Calculated properties

[r2SCAN+rVV10] HfNbS4 [C2/m]: nearest neighbours (Nb–S) = 2.48 Å, nearest neighbours (Hf–S) = 2.52 Å
[r2SCAN+U] CoAg7F12 [No. 2]: nearest neighbours (Co–F) = 1.90 Å, nearest neighbours (Ag–F) = 2.12 Å
[r²SCAN] YRa2O3Cl [No. 129]: nearest neighbours (Y–O) = 2.14 Å, nearest neighbours (Ra–O) = 2.64 Å, nearest neighbours (Y–Cl) = 3.13 Å
[r2SCAN+rVV10] C11H17NO3S [No. 2]: nearest neighbours (H–O) = 0.97 Å, nearest neighbours (H–N) = 1.03 Å, nearest neighbours (C–H) = 1.08 Å, nearest neighbours (C–C) = 1.39 Å, nearest neighbours (O–S) = 1.44 Å
[r2SCAN+U] MnBi2CaO6 [No. 146]: nearest neighbours (Mn–O) = 1.91 Å, nearest neighbours (Ca–O) = 2.21 Å, nearest neighbours (Bi–O) = 2.30 Å
[r2SCAN+rVV10] La8GeAs3Te4 [No. 166]: nearest neighbours (La–Ge) = 3.05 Å, nearest neighbours (La–As) = 3.06 Å, nearest neighbours (La–Te) = 3.27 Å
[r²SCAN] Ni4MgSr2Ge3 [No. 115]: nearest neighbours (Ni–Ge) = 2.40 Å, nearest neighbours (Mg–Ni) = 2.52 Å, nearest neighbours (Sr–Ni) = 3.20 Å
[r²SCAN] Rb4TlZn3F12 [Im-3m]: nearest neighbours (Zn–F) = 1.93 Å, nearest neighbours (Tl–F) = 2.32 Å, nearest neighbours (Rb–F) = 3.01 Å
[r2SCAN+rVV10] BaZrBi2 [R-3m]: nearest neighbours (Zr–Bi) = 3.04 Å, nearest neighbours (Ba–Bi) = 3.48 Å
[r2SCAN+rVV10] CuYTe2 [No. 10]: nearest neighbours (Cu–Te) = 2.58 Å, nearest neighbours (Y–Te) = 3.03 Å
[r2SCAN+rVV10] K5RbO3 [No. 12]: nearest neighbours (K–O) = 2.61 Å, nearest neighbours (Rb–O) = 2.71 Å
[r²SCAN] TlBa2LaCu2O7 [Pmm2]: nearest neighbours (Cu–O) = 1.96 Å, nearest neighbours (Tl–O) = 2.11 Å, nearest neighbours (La–O) = 2.52 Å, nearest neighbours (Ba–O) = 2.62 Å
[r²SCAN] Ir2Ru3W3 [No. 47]: nearest neighbours (W–Ru) = 2.70 Å, nearest neighbours (Ru–Ir) = 2.72 Å
[r2SCAN+U] WNiMg2O6 [No. 14]: nearest neighbours (W–O) = 1.90 Å, nearest neighbours (Ni–O) = 1.99 Å, nearest neighbours (Mg–O) = 2.04 Å
[r²SCAN] TiZnBi [I4/mmm]: nearest neighbours (Ti–Zn) = 2.77 Å, nearest neighbours (Zn–Bi) = 2.95 Å
[r²SCAN] CaSr19 [No. 123]: nearest neighbours (Sr–Ca) = 4.20 Å, nearest neighbours (Sr–Sr) = 4.20 Å
[r2SCAN+rVV10] DyNd3Tl4S8 [No. 166]: nearest neighbours (Dy–S) = 2.77 Å, nearest neighbours (Nd–S) = 2.83 Å, nearest neighbours (Tl–S) = 3.21 Å
[r²SCAN] Cu4PdMg5 [No. 123]: nearest neighbours (Mg–Cu) = 2.70 Å, nearest neighbours (Mg–Pd) = 2.72 Å
[r²SCAN] ZnNi2V [No. 123]: nearest neighbours (Ni–Zn) = 2.52 Å, nearest neighbours (V–Ni) = 2.53 Å
[r²SCAN] Sr3Au2Al4 [C2/m]: nearest neighbours (Au–Al) = 2.54 Å, nearest neighbours (Sr–Au) = 3.30 Å, nearest neighbours (Sr–Al) = 3.36 Å
[r2SCAN+rVV10] BiAu2Rb4P [No. 38]: nearest neighbours (Au–P) = 2.38 Å, nearest neighbours (Au–Bi) = 2.75 Å, nearest neighbours (Rb–Rb) = 3.46 Å, nearest neighbours (Rb–P) = 3.55 Å
[r²SCAN] NbAuBi [I4/mmm]: nearest neighbours (Nb–Au) = 2.87 Å, nearest neighbours (Au–Bi) = 3.01 Å
[r²SCAN] CuK2F8 [No. 12]: nearest neighbours (F–F) = 1.41 Å, nearest neighbours (Cu–F) = 1.77 Å, nearest neighbours (K–F) = 2.65 Å
[r²SCAN] AuLaO [No. 129]: nearest neighbours (La–O) = 2.37 Å, nearest neighbours (Au–Au) = 3.15 Å
[r2SCAN+rVV10] IrAuTe4 [No. 10]: nearest neighbours (Ir–Te) = 2.66 Å, nearest neighbours (Au–Te) = 2.71 Å
[r²SCAN] LiLaMo2O8 [I-4]: nearest neighbours (Mo–O) = 1.77 Å, nearest neighbours (Li–O) = 2.46 Å, nearest neighbours (La–O) = 2.47 Å
[r2SCAN+rVV10] Bi4Sn2Sr3 [No. 15]: nearest neighbours (Sn–Sn) = 2.95 Å, nearest neighbours (Sn–Bi) = 2.96 Å, nearest neighbours (Sr–Bi) = 3.30 Å
[r²SCAN] Ba2RbP5O15 [No. 7]: nearest neighbours (P–O) = 1.48 Å, nearest neighbours (Ba–O) = 2.64 Å, nearest neighbours (Rb–O) = 2.82 Å
[r2SCAN+U] VInNa2F8 [No. 65]: nearest neighbours (V–F) = 1.88 Å, nearest neighbours (In–F) = 2.01 Å, nearest neighbours (Na–F) = 2.23 Å
[r²SCAN] PtYbAs [No. 194]: nearest neighbours (Pt–As) = 2.45 Å, nearest neighbours (Yb–As) = 3.12 Å, nearest neighbours (Yb–Pt) = 3.12 Å
[r2SCAN+rVV10] Np2CeTl3S6 [No. 12]: nearest neighbours (Np–S) = 2.81 Å, nearest neighbours (Ce–S) = 2.85 Å, nearest neighbours (Tl–S) = 3.22 Å
[r²SCAN] WTi [No. 65]: nearest neighbours (W–W) = 2.70 Å, nearest neighbours (Ti–W) = 2.71 Å